Computed values

cubic cesium auride (Pm-3m, No. 221) / GW (G0W0@PBE) / calculated energy band gap: 1.87 eV [experimental value: optical gap = 2.5 eV (strong excitonic absorption threshold, weaker absorption at lower energies, optical absorption)]
rock-salt lanthanum monosulfide (Fm-3m, No. 225), +1% biaxial strain in the (001) plane / GGA-PBEsol / electronic DOS in a window of about ±0.2 eV centered on the Fermi energy: 0.572 states/eV per atom / mean Fermi velocity ⟨v_F⟩: 6.914 10⁵ m/s / free-carrier plasma energy averaged over all directions: 5.774 eV / unscreened plasma energy in the basal plane: 5.724 eV / c-axis unscreened plasma energy: 5.872 eV / ρ × λ (directional average): 11.07 10⁻¹⁶ Ω m²
rhombohedral AlBAs2 (R3m, No. 160) / HSE06@PBE / calculated E_g^dir: 1.317 eV
WN (P63/mmc) / vdW-DF / E_f: 0.01 eV per atom [experimental value: WN (δ, WC-type, P-6m2): formation enthalpy = -24.5 kJ/mol, or -0.127 eV/atom (298 K)]